SnGeSb4S8 (C2/m) by rVV10 => m_e* 0.22 m_0